First-principles data

Crystal & Space group & Method & Mean interband ε2 from 800 to 2500 nm \\
\hline
ScZrRuCu & P4mm & DFT (r2SCAN) & 22 \\
monoclinic Ca3Ge2Si2 & #12 & DFT (r2SCAN) & 18 \\
orthorhombic ZrSiAs & #62 & DFT (r2SCAN) & 16 \\
tetragonal Sc-Pd-Pt compound Sc2Pd9Pt & #123 & DFT (r2SCAN) & 47 \\
Ca2MgGa3Al4 & P-4m2 & DFT (r2SCAN) & 27 \\
Mn2VGa & P4/mmm & DFT (r2SCAN) & 24 \\
hexagonal ytterbium gold indium germanide Yb3AuIn3Ge2 & #189 & DFT (r2SCAN) & 30 \\
tetragonal Hf-Ru-Al compound HfRu3Al2 & #123 & DFT (r2SCAN) & 12 \\
orthorhombic La-Ir-Sn compound La4IrSn3 & #25 & DFT (r2SCAN) & 27 \\
tetragonal scandium iridium gold carbide Sc2IrAuC & #123 & DFT (r2SCAN) & 32 \\
Mn2CoZnN & P4/mmm & DFT (r2SCAN) & 25 \\
monoclinic titanium molybdenum carbide Ti2Mo2C3 & #12 & DFT (r2SCAN) & 28 \\